Calculated properties

VSnS2Se2 (Pm) / PBE+D3(BJ) / ΔHf -0.54 eV/atom